Task: estimate the DFT-r2SCAN result for TaNiSi3 (#10).
Answer: average volume per atom 14.2 Å³ per atom

Q: What does PET-MAD-S 1.6 (machine-learned potential) give for TaNbN2 (P3m1)?
A: The average volume per atom is 13.0 Å³ per atom.

Task: estimate the DFT-r2SCAN result for Mn2CuGaN (P4/mmm) (remark: not the ground state).
Answer: average volume per atom 12.4 Å³ per atom

Task: estimate the DFT-PBEsol result for Ba5Ga5Sn (#187).
Answer: average volume per atom 30.2 Å³ per atom